DFT results

- hydroxylated monoclinic ZrO₂ (1̄11) surface with a bridging OH density of 4.5 nm⁻², reaction [C6H6N]* + Ru(tmm)(CO)3 → [C6H6N]Ru(tmm)(CO)2* + CO (Ru(tmm)(CO)3 = tricarbonyl(trimethylenemethane)ruthenium) at a full inhibitor layer of aniline (bound by aniline + OH* → C6H6N* + H2O; 2.3 per nm²), supercell area of 1.33 nm²: optB88-vdW//r2SCAN+rVV10 (remark: not checked against measurements; the separated products may be too high) reaction energy (from the separated reactants to the separated products) 0.73 eV
- RhSi (Pnma, no. 62), boron interstitial (Bᵢ), additional low-energy B_i geometry, neighbours Rh ×3 and Si ×4, nearest pristine-lattice Rh site at 1.66 Å: r2SCAN (remark: rough, from a coarse k-mesh) relaxation volume 8.7 Å³
- neutral complex [Zr(H₂NSO₃)(OH)₃(H₂O)₃] in water, capped octahedral, singlet, ligand bound by 1 sulfuryl O; ligand, in any protonation state: sulfamate: B3LYP-D4/C-PCM with no outer waters O-H bond length of the most positive H 0.971 Å, zero-point energy 404.8 kJ/mol, coordination number of Zr 7
- AlRh (Pm3̄m, no. 221), unsupported (110) film with a thickness of 0.63 nm, made, 3 monolayers, 300 K, transport along [001]: PBEsol + non-self-consistent spin-orbit coupling on rescaled r2SCAN geometries (remark: not checked against measurements) ballistic conductance per width 6.72 G₀/nm, ballistic conductance per cross-sectional area 0.826 ×10¹⁵ S/m², ratio to the bulk's ballistic conductance per area 1.73, ratio to the bulk's conductivity (at the same constant relaxation time) 1.30
- alpha-Al₂O₃ (R3̄c, no. 167), palladium dopant on an aluminum site (Pd_Al), defects of charge +1 at 1×10²⁰ cm⁻³, no scattering by free electrons or holes, mean over crystal directions: HSE06 (partly with r2SCAN force constants) + T-matrix and Boltzmann transport (remark: the same calculation in r2SCAN missed its lab check on dopants that give free carriers; the defect's scattering is probably a little low) lattice thermal conductivity at 200 K 49.8 W/(m K), lattice thermal conductivity at 400 K 21.9 W/(m K), lattice thermal conductivity at 600 K 14.7 W/(m K)
- monoclinic HfO₂, fluorine-silicon pair (F_O–Si_Hf), charge -1, on the O site with 4 Hf at 2.14 to 2.25 Å, atom: Si with 3 O at 1.75 to 1.81 Å, part of the defect: PBEsol ΔSCF on r2SCAN geometries (remark: such values missed their lab check; the frozen core may make Si's shifts 10 to 20% too large) core-level Si 2p binding-energy shift (relative to Si on Hf's site at charge 0) -2.82 eV
- gas-phase reaction cyclo[C(CHCH3)CHCHCHCH] → cyclo[C(CHCH2)CHCHCHCH] + H: a collision-limit estimate on PBE0-D3(BJ) with Lindemann falloff (remark: not checked against measurements) log10 of an upper bound on the rate constant in s⁻¹ (300 °C, in 100 Pa of N2) -12.5
- H–N bond cleavage in adsorbed NH, leaving H* and N*, on Ti₅Si₃(0001) with mixed Si/Ti termination: rev-vdW-DF2 (remark: not checked against measurements; the program warned about an electronic state) reaction energy (each species adsorbed separately) -1.24 eV
- fcc Rh, gallium–vacancy pair (Ga_Rh–Vac_Rh), in the lowest-lying minimum on its diffusion path: RPBE (remark: the same calculation in PBEsol missed its lab check) lowest principal value of the elastic dipole (positive if it expands the crystal) -6.5 eV, middle principal value of the elastic dipole (positive if it expands the crystal) -6.3 eV, highest principal value of the elastic dipole (positive if it expands the crystal) -6.1 eV
- α-cristobalite SiO2(101) with 4.9 single silanols per nm², reaction O-HfI3* + H2S → O-HfI2(SH)* + HI (co-reactant's ligand exchange; following O-H* + HfI4 → O-HfI3* + HI; the grafted Hf is bonded to one O and one OH of the surface), 1.63 nm² cell: rev-vdW-DF2//r2SCAN+rVV10 (remark: r2SCAN+rVV10 missed its lab check on barriers) activation barrier (from the adsorbed state) 0.87 eV, transition-state energy (relative to the separated reactants) 0.35 eV, reverse barrier (from the adsorbed products) 0.17 eV, overall barrier (largest rise from any state to a later one, desorption included) 1.00 eV
- process e⁻ + Mo(C₂H₄)(CO)₂ → Mo(CO)₂⁻ + C₂H₄ (DEA, gas phase): B2GP-PLYP-D3(BJ)//ωB97X-D3(BJ) (remark: not checked against measurements) thermochemical threshold energy at 0 K 0.75 eV
- Al (Fm3̄m, no. 225), unsupported (111) film with a thickness of 2.99 nm, made, 13-atomic-layer-thick film: RPBE on rescaled r2SCAN geometries (remark: not checked against measurements) excess energy over the bulk crystal (0 K) 0.051 eV/atom, excess energy per nominal surface area (0 K) 0.74 J/m²
- the gas-phase reaction AlI2 → AlI + I: a collision-limit estimate on CCSD(T)//PBE0-D3(BJ) (remark: not checked against measurements) log10 of an upper bound on the high-pressure rate constant in s⁻¹ (200 °C) -2.2, log10 of an upper bound on the high-pressure rate constant in s⁻¹ (300 °C) 0.8, log10 of an upper bound on the high-pressure rate constant in s⁻¹ (400 °C) 2.9
- the gas-phase dissociative ionization e⁻ + AsO2(OH) → AsO(OH)⁺ + O + 2 e⁻: CCSD(T)//ωB97X-D3(BJ) (remark: not checked against measurements) thermochemical threshold energy at 0 K 13.64 eV
- cleavage of the SO₂(OH)–CF₃ bond in gas-phase CF₃SO₃H, parent molecule: trifluoromethanesulfonic acid: PBE0-D3(BJ)//ωB97X-D3(BJ) (remark: not checked against measurements) bond dissociation energy at 0 K 2.72 eV
- interstitially dissolved F in the subsurface region of Al₃Sc(111) terminated by Al and Sc, F coverage 4.6 atoms/nm² (4 per cell), most weakly bound atom at its most stable site 2.15–4.3 Å below the surface, the rest staying adsorbed: rev-vdW-DF2 height of F above the clean surface's top atoms -3.22 Å, distance from F to the nearest Al 1.96 Å, distance from F to the nearest Sc 2.22 Å, distance from F to the nearest other F of the layer 5.51 Å, Bader charge of F -1.11 e
- splitting of surface-bound Mo(NH)(OH) into surface-bound MoO(NH) and one hydrogen adatom on the (001) face of beta-Mo₂N terminated by molybdenum and nitrogen: optB88-vdW//rev-vdW-DF2 (remark: this method puts whole depositions too far uphill) reaction energy (each species adsorbed separately) -0.57 eV
- elementary step CH₂NCH* + * → CH₂N* + CH* on tetragonal WSi₂(112) with Si termination: harmonic transition-state theory on optB88-vdW//rev-vdW-DF2 (remark: the same calculation in rev-vdW-DF2 missed its lab check on barriers; the barrier may be too low, as DFT didn't follow the whole path) log10 of the forward rate constant in s⁻¹ (200 °C) -2.2, log10 of the forward rate constant in s⁻¹ (300 °C) 0.5, log10 of the forward rate constant in s⁻¹ (400 °C) 2.3
- oxygen-deficient Al-doped rutile TiO₂ (2 Ti-site Al and 1 O vacancy in 8 f.u.), epitaxial (101) film at a biaxial strain of -2%, most stable of the arrangements tested, P1 structure, in the ideal rutile frame: LDA (remark: the same calculation in r2SCAN+rVV10 missed its lab check; r2SCAN+rVV10 missed a lab check of how strain shifts anatase's soft mode; undoped rutile TiO2 comes out much too soft) soft-mode frequency along a 155 cm-1, soft-mode frequency along b 114 cm-1, soft-mode frequency along c 155 cm-1, soft-mode share of the ionic permittivity along a 0.09, soft-mode share of the ionic permittivity along b 0.10, soft-mode share of the ionic permittivity along c 0.52
- gaseous HfCpMe, name: (cyclopentadienyl)(methyl)hafnium: B2GP-PLYP-D3(BJ)//ωB97X-D3(BJ) electronic energy of the triplet relative to the singlet 0.14 eV
- adsorbed layer of H atoms on Co/Si-terminated CoSi(100), A = 1.17 nm²: rev-vdW-DF2 (remark: not checked against measurements; lies above a mixture of thinner and denser layers in rev-vdW-DF2) mean formation energy per adsorbate (2.6 per nm², against H2(g)) -0.21 eV, mean formation energy per adsorbate (5.1 per nm², against H2(g)) -0.22 eV
- wurtzite-type AlN with lithium substituted on 12.5% and tantalum on 12.5% of the cation sites, unstressed single-domain crystal, disorder represented by a single Al₃₆Li₆Ta₆N₄₈ quasirandom cell: r2SCAN+rVV10 (remark: this method missed its lab check; the gap is narrow, which makes responses unsure) piezoelectric constant d33 15.7 pm/V, piezoelectric constant d31 -5.5 pm/V, piezoelectric constant d15 -2.1 pm/V, piezoelectric constant d33,f of a clamped film (along c) 9.71 pm/V
- H-adsorbed Ni(111) (θ = 28.9 H/nm², initially adsorbate-free surface), cell area 0.62 nm²: r2SCAN+rVV10 mean Bader charge before the modification (surface Ni bonded to 1 H of the added atoms) 0.05 e, mean Bader charge after the modification (surface Ni bonded to 1 H of the added atoms) 0.04 e, mean length of the intact back bonds to Ni before the modification (surface Ni bonded to 1 H of the added atoms) 2.448 Å, mean length of the intact back bonds to Ni after the modification (surface Ni bonded to 1 H of the added atoms) 2.478 Å
- (2×2)-O_hcp/Ru(0001) at θ_O = 0.25, C atom (bonded to 3 H and C; one of 3 alike) of intact adsorbed AlEt3, surface coverage 0.99 nm⁻²: RPBE ΔSCF on r2SCAN+rVV10 geometries (remark: its lab check passed, but had no case like this) core-level C 1s binding energy (from the Fermi level, calibrated to one measured line) 283.88 eV